Calculated properties

Task: estimate the r2SCAN with spin–orbit coupling + Boltzmann transport with a constant relaxation time result for LuIrGe (Pnma) (r2SCAN structure, axes b < a < c) (remark: the same calculation in r2SCAN missed its lab check on Hall coefficients for a constant mean free path; the mean Hall coefficient's sign depends on the scattering that is assumed).
Answer: ordinary weak-field Hall coefficient at 295 K (negative if electron-like) (field along a) 11.9 ×10⁻¹⁰ m³/C, ordinary weak-field Hall coefficient at 295 K (negative if electron-like) (field along b) 5.01 ×10⁻¹⁰ m³/C, ordinary weak-field Hall coefficient at 295 K (negative if electron-like) (field along c) -4.20 ×10⁻¹⁰ m³/C and ordinary weak-field Hall coefficient at 295 K (negative if electron-like) (averaged over directions) 4.23 ×10⁻¹⁰ m³/C

Task: estimate the LAK + Boltzmann transport with a constant mean free path result for Rh2Al9 (P21/c) (crystal structure from r²SCAN, cell edges a, b, c in order of increasing length) (remark: the same calculation in r2SCAN missed its lab check).
Answer: ordinary weak-field Hall coefficient at 295 K (negative if electron-like) (averaged over directions) 4.81 ×10⁻¹⁰ m³/C

Task: estimate the r2SCAN with spin–orbit coupling + Boltzmann transport with a constant relaxation time result for Zr5Sn3S (P63/mcm) (r2SCAN structure) (remark: the same calculation in r2SCAN missed its lab check on Hall coefficients for a constant mean free path; a component's sign depends on the scattering that is assumed; so anisotropic that a polycrystal's value can lie far from the mean).
Answer: ordinary weak-field Hall coefficient at 295 K (negative if electron-like) (field along a) 7.75 ×10⁻¹⁰ m³/C, ordinary weak-field Hall coefficient at 295 K (negative if electron-like) (field along c) 1.90 ×10⁻¹⁰ m³/C and ordinary weak-field Hall coefficient at 295 K (negative if electron-like) (averaged over directions) 5.80 ×10⁻¹⁰ m³/C

Q: What does PBEsol + Boltzmann transport with a constant mean free path give for Pt3Ga7 (Im-3m) (r2SCAN structure) (remark: the same calculation in r2SCAN missed its lab check; the mean Hall coefficient's sign depends on the scattering that is assumed)?
A: The ordinary weak-field Hall coefficient at 295 K (negative if electron-like) is 2.66 ×10⁻¹⁰ m³/C.

Q: What does PBEsol + Boltzmann transport with a constant mean free path give for Lu4Rh7Ge6 (Im-3m) (structure optimized with r2SCAN) (remark: the same calculation in r2SCAN missed its lab check; the mean Hall coefficient's sign depends on the scattering that is assumed)?
A: The ordinary weak-field Hall coefficient at 295 K (negative if electron-like) is 5.12 ×10⁻¹⁰ m³/C.

Task: estimate the r2SCAN with spin–orbit coupling + Boltzmann transport with a constant mean free path result for Al2Y (Fd-3m) (structure optimized with r2SCAN) (remark: the same calculation in r2SCAN missed its lab check).
Answer: ordinary weak-field Hall coefficient at 295 K (negative if electron-like) 2.21 ×10⁻¹⁰ m³/C

Q: What does LAK + Boltzmann transport with a constant mean free path give for W2OsB2 (Pnnm) (r2SCAN-optimized geometry with lattice parameters c < a < b) (remark: the same calculation in r2SCAN missed its lab check; the mean Hall coefficient's sign depends on the scattering that is assumed)?
A: The ordinary weak-field Hall coefficient at 295 K (negative if electron-like) (field along a) is -0.411 ×10⁻¹⁰ m³/C, the ordinary weak-field Hall coefficient at 295 K (negative if electron-like) (field along b) is 0.433 ×10⁻¹⁰ m³/C, the ordinary weak-field Hall coefficient at 295 K (negative if electron-like) (field along c) is 0.200 ×10⁻¹⁰ m³/C and the ordinary weak-field Hall coefficient at 295 K (negative if electron-like) (averaged over directions) is 0.074 ×10⁻¹⁰ m³/C.

Q: What does PBEsol + Boltzmann transport with a constant relaxation time give for ZrPd2 (I4/mmm) (structure optimized with r2SCAN) (remark: the same calculation in r2SCAN missed its lab check on Hall coefficients for a constant mean free path; the lattice has imaginary phonons at 295 K in one or more functionals; the mean Hall coefficient's sign depends on the scattering that is assumed; so anisotropic that a polycrystal's value can lie far from the mean)?
A: The ordinary weak-field Hall coefficient at 295 K (negative if electron-like) (field along a) is -2.25 ×10⁻¹⁰ m³/C, the ordinary weak-field Hall coefficient at 295 K (negative if electron-like) (field along c) is 0.456 ×10⁻¹⁰ m³/C and the ordinary weak-field Hall coefficient at 295 K (negative if electron-like) (averaged over directions) is -1.35 ×10⁻¹⁰ m³/C.